Relaxed structures from a DFT study of Co substituting for Al at the Σ5 (310)[001] symmetric tilt grain boundary in L12 Al3Sc

They can include metastable forms and reference structures, such as a clean host or a free molecule. Learned potentials proposed many of the starting structures, and made any amorphous part.

A periodic cell (Al131CoSc44, net moment 1 μB), relaxed in r2SCAN with the first 24 atoms held:
176
Lattice="8.1732 0 0 4.0866 12.923 0 0 0 29.1493" pbc="T T T"
Al 3.065 8.679 0.652
Al 7.152 8.679 0.652
Al 3.065 2.18 0.864
Al 7.152 2.18 0.864
Al 1.022 0.281 1.239
Al 5.108 0.281 1.239
Al 5.108 6.674 1.205
Al 9.195 6.674 1.205
Al 3.065 4.714 1.862
Al 7.152 4.714 1.862
Sc 7.152 11.267 1.947
Sc 11.238 11.267 1.947
Al 3.065 8.885 27.265
Al 7.152 8.885 27.265
Al 3.065 2.257 27.366
Al 7.152 2.257 27.366
Sc 5.108 10.694 28.375
Sc 9.195 10.694 28.375
Al 7.152 12.734 28.604
Al 11.238 12.734 28.604
Sc 5.108 3.984 28.725
Sc 9.195 3.984 28.725
Al 3.065 6.12 28.768
Al 7.152 6.12 28.768
Al 5.108 9.312 2.435
Al 9.195 9.31 2.435
Al 1.022 2.918 2.508
Al 5.109 2.916 2.508
Sc 3.066 7.356 3.22
Sc 7.151 7.355 3.22
Al 3.066 0.917 3.264
Al 7.152 0.918 3.264
Al 5.108 5.425 3.855
Al 9.195 5.427 3.856
Al 5.108 11.906 3.858
Al 9.194 11.904 3.859
Sc 3.066 3.513 4.544
Sc 7.152 3.513 4.545
Al 7.15 9.946 4.495
Al 11.239 9.946 4.495
Al 1.021 1.558 5.168
Al 5.108 1.558 5.171
Al 5.108 8.011 5.154
Al 9.195 8.012 5.15
Al 3.064 6.076 5.822
Al 7.151 6.076 5.822
Sc 7.151 12.535 5.807
Sc 11.237 12.535 5.806
Al 9.194 10.587 6.443
Al 5.107 4.142 6.48
Al 9.194 4.142 6.481
Al 5.107 10.592 6.453
Al 3.061 2.192 7.127
Al 7.153 2.193 7.127
Sc 3.064 8.65 7.114
Sc 7.149 8.651 7.114
Al 9.194 6.717 7.746
Al 5.106 0.249 7.763
Al 1.02 0.257 7.754
Al 5.107 6.717 7.756
Sc 3.061 4.779 8.43
Sc 7.151 4.78 8.43
Al 7.164 11.232 8.397
Al 11.222 11.232 8.396
Al 9.193 9.281 9.046
Al 1.019 2.832 9.082
Al 5.106 2.832 9.079
Al 5.106 9.282 9.063
Sc 3.063 0.87 9.698
Sc 7.148 0.871 9.697
Al 3.048 7.352 9.758
Al 7.164 7.352 9.758
Al 5.105 11.881 10.332
Al 5.105 5.458 10.368
Al 9.192 5.463 10.377
Al 9.192 11.87 10.435
Sc 7.172 9.936 10.944
Sc 11.212 9.935 10.944
Al 3.063 3.421 11.02
Al 7.149 3.42 11.019
Al 1.02 1.477 11.666
Al 5.107 1.501 11.658
Al 5.106 8.047 11.747
Al 9.193 8.134 11.836
Sc 3.068 6.011 12.38
Sc 7.144 6.012 12.379
Al 7.209 12.374 12.38
Al 11.177 12.375 12.378
Al 5.106 4.014 12.676
Al 9.192 4.017 12.683
Al 5.105 10.65 12.789
Co 9.195 10.671 12.834
Sc 3.069 2.198 13.787
Sc 7.143 2.199 13.789
Al 5.107 0.1 13.993
Al 1.02 0.17 14.023
Sc 2.988 8.984 14.082
Sc 7.224 8.984 14.082
Al 5.107 6.841 14.188
Al 9.194 6.777 14.195
Al 5.109 4.27 15.203
Al 9.197 4.25 15.213
Al 9.192 10.73 15.302
Al 5.104 10.735 15.431
Al 3.07 6.257 15.766
Al 7.146 6.257 15.767
Al 7.148 12.66 15.815
Al 11.242 12.66 15.816
Al 5.108 8.224 16.427
Al 9.196 8.225 16.416
Sc 1.022 1.688 16.51
Sc 5.107 1.675 16.493
Al 3.069 3.627 16.995
Al 7.148 3.627 16.994
Al 7.166 10.031 17.041
Al 11.22 10.032 17.042
Sc 5.109 5.585 17.775
Sc 9.195 5.582 17.773
Al 5.107 12.033 17.81
Al 9.194 12.011 17.773
Al 3.066 1.031 18.407
Al 7.151 1.031 18.407
Al 3.063 7.514 18.406
Al 7.153 7.514 18.406
Al 5.109 2.987 19.045
Al 1.023 2.989 19.051
Sc 5.107 9.429 19.081
Sc 9.194 9.425 19.092
Al 3.064 4.924 19.708
Al 7.151 4.924 19.708
Al 7.151 11.375 19.706
Al 11.236 11.375 19.707
Sc 5.109 0.39 20.343
Sc 1.022 0.394 20.353
Al 5.109 6.859 20.372
Al 9.194 6.856 20.373
Al 3.066 2.337 20.998
Al 7.149 2.337 20.998
Al 3.066 8.789 21.027
Al 7.15 8.789 21.027
Sc 5.108 4.278 21.668
Sc 9.195 4.277 21.67
Al 5.108 10.73 21.668
Al 9.195 10.731 21.668
Al 3.065 6.214 22.304
Al 7.152 6.214 22.305
Al 7.153 12.663 22.295
Al 11.237 12.663 22.295
Al 1.021 1.687 22.935
Al 5.108 1.687 22.933
Sc 5.109 8.148 22.984
Sc 9.195 8.149 22.984
Al 3.066 3.637 23.608
Al 7.151 3.636 23.608
Al 7.152 10.086 23.631
Al 11.239 10.086 23.631
Sc 5.108 12.036 24.241
Sc 9.195 12.036 24.241
Al 5.108 5.571 24.307
Al 9.194 5.571 24.307
Al 3.066 1.03 24.87
Al 7.152 1.03 24.87
Al 3.067 7.466 24.93
Al 7.153 7.465 24.931
Sc 1.022 2.97 25.48
Sc 5.108 2.97 25.481
Al 5.108 9.488 25.584
Al 9.195 9.488 25.584
Al 7.151 11.404 26.221
Al 11.238 11.404 26.221
Al 3.065 4.864 26.335
Al 7.152 4.864 26.335
Al 1.021 0.447 26.892
Al 5.108 0.447 26.892
Sc 5.108 6.9 26.937
Sc 9.195 6.9 26.936

A periodic cell (Al131CoSc44, net moment 1.2 μB), relaxed in r2SCAN with the first 24 atoms held:
176
Lattice="8.1732 0 0 4.0866 12.923 0 0 0 29.1493" pbc="T T T"
Al 3.065 8.679 0.652
Al 7.152 8.679 0.652
Al 3.065 2.18 0.864
Al 7.152 2.18 0.864
Al 1.022 0.281 1.239
Al 5.108 0.281 1.239
Al 5.108 6.674 1.205
Al 9.195 6.674 1.205
Al 3.065 4.714 1.862
Al 7.152 4.714 1.862
Sc 7.152 11.267 1.947
Sc 11.238 11.267 1.947
Al 3.065 8.885 27.265
Al 7.152 8.885 27.265
Al 3.065 2.257 27.366
Al 7.152 2.257 27.366
Sc 5.108 10.694 28.375
Sc 9.195 10.694 28.375
Al 7.152 12.734 28.604
Al 11.238 12.734 28.604
Sc 5.108 3.984 28.725
Sc 9.195 3.984 28.725
Al 3.065 6.12 28.768
Al 7.152 6.12 28.768
Al 5.108 9.31 2.437
Al 9.195 9.31 2.438
Al 1.022 2.919 2.508
Al 5.109 2.919 2.508
Sc 3.066 7.354 3.223
Sc 7.152 7.354 3.223
Al 3.065 0.92 3.26
Al 7.153 0.92 3.26
Al 5.108 5.427 3.861
Al 9.195 5.427 3.86
Al 5.108 11.905 3.856
Al 9.195 11.904 3.856
Sc 3.066 3.515 4.546
Sc 7.152 3.515 4.546
Al 7.152 9.945 4.497
Al 11.236 9.945 4.497
Al 1.022 1.562 5.165
Al 5.109 1.561 5.162
Al 5.108 8.009 5.159
Al 9.195 8.008 5.16
Al 3.064 6.075 5.829
Al 7.152 6.075 5.829
Sc 7.151 12.54 5.797
Sc 11.238 12.54 5.797
Al 5.108 10.591 6.447
Al 9.195 10.591 6.447
Al 5.108 4.144 6.487
Al 9.195 4.146 6.485
Al 3.068 2.198 7.124
Al 7.148 2.198 7.124
Sc 3.065 8.647 7.124
Sc 7.15 8.647 7.124
Al 1.021 0.262 7.744
Al 5.107 0.263 7.747
Al 5.108 6.709 7.763
Al 9.195 6.708 7.769
Sc 3.061 4.772 8.447
Sc 7.153 4.773 8.447
Al 7.148 11.238 8.381
Al 11.239 11.238 8.381
Al 1.02 2.832 9.075
Al 5.107 2.842 9.101
Al 5.107 9.277 9.062
Al 9.194 9.284 9.055
Sc 3.062 0.887 9.69
Sc 7.152 0.887 9.69
Al 3.056 7.341 9.766
Al 7.159 7.341 9.766
Al 5.106 11.893 10.321
Al 9.194 11.888 10.314
Al 9.193 5.419 10.427
Al 5.107 5.452 10.382
Sc 7.154 9.942 10.924
Sc 11.233 9.941 10.924
Al 3.024 3.43 11.065
Al 7.19 3.43 11.065
Al 1.021 1.534 11.677
Al 5.108 1.509 11.665
Al 5.107 8.047 11.783
Al 9.193 8.033 11.8
Al 7.152 12.465 12.329
Al 11.234 12.465 12.328
Sc 3.072 6.006 12.393
Sc 7.143 6.006 12.394
Al 5.107 4.02 12.69
Al 5.106 10.651 12.797
Al 9.193 10.654 12.798
Al 9.195 4.042 12.926
Sc 3.07 2.225 13.843
Sc 7.145 2.227 13.845
Al 1.02 0.173 14.021
Al 5.107 0.175 14.039
Al 9.195 6.723 14.21
Al 5.109 6.775 14.233
Sc 3.06 8.921 14.153
Sc 7.155 8.92 14.152
Al 5.109 4.229 15.22
Co 9.196 4.457 15.301
Al 5.107 10.732 15.44
Al 9.193 10.737 15.44
Al 3.012 6.127 15.727
Al 7.205 6.124 15.727
Al 7.146 12.665 15.816
Al 11.244 12.663 15.817
Sc 1.02 1.718 16.441
Al 5.109 8.21 16.434
Al 9.198 8.207 16.413
Sc 5.108 1.676 16.512
Al 3.002 3.644 16.89
Al 7.213 3.644 16.893
Al 7.152 10.019 17.064
Al 11.235 10.019 17.063
Sc 5.109 5.577 17.762
Sc 9.194 5.569 17.781
Al 5.108 12.044 17.804
Al 9.194 12.027 17.815
Al 3.054 1.053 18.399
Al 7.163 1.053 18.399
Al 3.064 7.498 18.385
Al 7.152 7.498 18.385
Al 1.022 2.984 19.048
Al 5.109 2.999 19.033
Sc 5.107 9.419 19.089
Sc 9.194 9.421 19.091
Al 3.066 4.911 19.694
Al 7.15 4.911 19.696
Al 7.15 11.374 19.709
Al 11.238 11.375 19.708
Sc 5.109 0.4 20.34
Sc 1.023 0.39 20.354
Al 5.108 6.849 20.364
Al 9.195 6.849 20.369
Al 3.061 2.337 20.998
Al 7.155 2.337 20.997
Al 3.064 8.784 21.025
Al 7.153 8.784 21.025
Sc 5.108 4.275 21.663
Sc 9.195 4.275 21.674
Al 5.109 10.728 21.668
Al 9.196 10.729 21.667
Al 3.065 6.21 22.302
Al 7.152 6.21 22.302
Al 7.153 12.665 22.294
Al 11.237 12.664 22.294
Al 1.022 1.687 22.936
Al 5.108 1.688 22.931
Sc 5.109 8.146 22.98
Sc 9.196 8.145 22.983
Al 3.066 3.636 23.607
Al 7.151 3.636 23.608
Al 7.153 10.083 23.628
Al 11.238 10.084 23.628
Sc 5.109 12.035 24.239
Sc 9.196 12.036 24.239
Al 5.109 5.57 24.306
Al 9.195 5.571 24.308
Al 3.066 1.029 24.87
Al 7.153 1.029 24.87
Al 3.067 7.463 24.93
Al 7.153 7.463 24.93
Sc 1.022 2.97 25.48
Sc 5.108 2.969 25.48
Al 5.108 9.486 25.582
Al 9.195 9.487 25.583
Al 7.151 11.404 26.22
Al 11.238 11.404 26.22
Al 3.066 4.864 26.335
Al 7.151 4.864 26.335
Al 1.022 0.446 26.892
Al 5.108 0.447 26.892
Sc 5.108 6.9 26.937
Sc 9.195 6.9 26.937
